Calculated properties

Within HSE06, a neutral As-on-In antisite (site 3 of 4) in In8P7As (Pmmm) (32-atom cell, from the pure elements) (remark: doubtful: it includes the strain energy of another functional's geometry) is found to have an E<sub>f</sub> of 0.5 eV.
A neutral Fe antisite on the Ge site (FeGe) in Fe<sub>5</sub>Ge (P-3m1, #164) (36-atom supercell, Fe-rich conditions) was studied in r2SCAN, where its E<sub>f</sub> equals -0.3 eV.
Within AM05, a neutral vacant Pb site (VPb) (site 4 of 7) in Pb<sub>7</sub>S<sub>5</sub>SeTe (Cm, #8) (vs. pure elements, 42 atoms/cell) (remark: doubtful: it includes the strain energy of another functional's geometry) is found to have an E<sub>f</sub> of 2.4 eV.
Within r2SCAN+rVV10, a neutral V interstitial in Mo2VSe6 (Cm) (27-atom cell, from the pure elements) is found to have an E<sub>f</sub> of -1.0 eV.
A neutral H interstitial in Sn2Ge2SSe7 (Pm) (24-atom cell, from the pure elements) was studied in optPBE-vdW (remark: doubtful: it includes the strain energy of another functional's geometry), where its E<sub>f</sub> equals 0.1 eV.
A neutral vacant Cu site (VCu) (site 2 of 2) in Cu<sub>3</sub>La<sub>2</sub>Ge (Fmmm, #69) (vs. pure elements, 36 atoms/cell) was studied in r2SCAN+SOC (remark: doubtful: it includes the strain energy of another functional's geometry), where its E<sub>f</sub> equals 0.8 eV.
A neutral O vacancy (site 3 of 8) in ZrTi2GeO8 (Cm) (36-atom cell, from the pure elements) was studied in WC (remark: doubtful: it includes the strain energy of another functional's geometry), where its E<sub>f</sub> equals 4.9 eV.
A neutral Al-on-Sb antisite (site 3 of 3) in InAl5As3Sb3 (P3m1) (36-atom cell, from the pure elements) was studied in r2SCAN, where its E<sub>f</sub> equals 2.7 eV.
Within r2SCAN, a neutral Y vacancy in YZrZn4 (F-43m) (24-atom cell, from the pure elements) is found to have an E<sub>f</sub> of 1.8 eV.
A neutral Se vacancy (site 5 of 5) in Zr2Pt3S5Se5 (P3m1) (45-atom cell, from the pure elements) was studied in rVV10, where its E<sub>f</sub> equals 2.9 eV.
A neutral vacant H site (VH) in HNiOF (R3m, #160) (vs. pure elements, 28 atoms/cell) was studied in r2SCAN, where its E<sub>f</sub> equals 2.3 eV.
Within LDA, a neutral vacant Au site (VAu) in CuAuPtTi (I-4m2, #119) (vs. pure elements, 32 atoms/cell) (remark: doubtful: it includes the strain energy of another functional's geometry) is found to have an E<sub>f</sub> of 1.9 eV.
Within BEEF-vdW, a neutral vacant Ga site (VGa) (site 1 of 6) in Ga<sub>6</sub>P<sub>3</sub>As<sub>2</sub>Sb (Pm, #6) (vs. pure elements, 24 atoms/cell) (remark: doubtful: it includes the strain energy of another functional's geometry) is found to have an E<sub>f</sub> of 3.2 eV.
Within SevenNet-l3i5 (machine-learned potential), a neutral In vacancy (site 1 of 5) in In5GaAs3Sb3 (P3m1) (36-atom cell, from the pure elements) is found to have an E<sub>f</sub> of 0.8 eV.
Within SevenNet-l3i5 (machine-learned potential), a neutral vacant Fe site (VFe) (site 2 of 3) in Ga<sub>2</sub>Fe<sub>3</sub>Mn<sub>3</sub> (Pmmm, #47) (vs. pure elements, 32 atoms/cell) (remark: doubtful: it relaxed to a cell whose proportions differ from the given one's by over 8%) is found to have an E<sub>f</sub> of 0.7 eV.
A neutral vacant N site (VN) (next to 3 Sc and 3 Zr) in Sn<sub>2</sub>ZrSc<sub>3</sub>N<sub>2</sub> (P3m1, #156) (vs. pure elements, 32 atoms/cell) was studied in r2SCAN+SOC (remark: doubtful: it includes the strain energy of another functional's geometry), where its E<sub>f</sub> equals 4.7 eV.
Within PBEsol, a neutral vacant Al site (VAl) in AlRuZr (P31m, #157) (vs. pure elements, 27 atoms/cell) is found to have an E<sub>f</sub> of 2.9 eV.
A neutral I vacancy in Li3ClI2 (Imm2) (30-atom cell, from the pure elements) was studied in r2SCAN+rVV10 (remark: doubtful: it includes the strain energy of another functional's geometry), where its E<sub>f</sub> equals 4.2 eV.
Within r2SCAN, a neutral vacant Fe site (VFe) (site 2 of 3) in PtCoFe<sub>14</sub> (Pm-3m, #221) (vs. pure elements, 32 atoms/cell) is found to have an E<sub>f</sub> of 2.2 eV.
A neutral vacant S site (VS) (site 4 of 6) in Cd<sub>5</sub>PbS<sub>6</sub> (Pm, #6) (vs. pure elements, 24 atoms/cell) was studied in r2SCAN+SOC (remark: doubtful: it includes the strain energy of another functional's geometry), where its E<sub>f</sub> equals 3.1 eV.
Within r2SCAN, a neutral Se antisite on the Te site (SeTe) (site 1 of 2) in ordered ZnSe<sub>0.6</sub>Te<sub>0.4</sub> (R3m, #160) (vs. pure elements, 40 atoms/cell) is found to have an E<sub>f</sub> of -0.6 eV.
A neutral vacant Ta site (VTa) in TaLi<sub>2</sub>O<sub>3</sub> (C2/m, #12) (vs. pure elements, 36 atoms/cell) was studied in LDA (remark: doubtful: it includes the strain energy of another functional's geometry), where its E<sub>f</sub> equals -0.2 eV.
Within r2SCAN, a neutral vacant Ir site (VIr) in Pd<sub>7</sub>Ir (Fm-3m, #225) (32-atom supercell, Ir-rich conditions) is found to have an E<sub>f</sub> of 1.0 eV.
Within HSE06, a neutral vacant Li site (VLi) (site 6 of 6) in TaLi<sub>3</sub>O<sub>4</sub> (P2/c, #13) (vs. pure elements, 48 atoms/cell) (remark: doubtful: it includes the strain energy of another functional's geometry) is found to have an E<sub>f</sub> of 5.9 eV.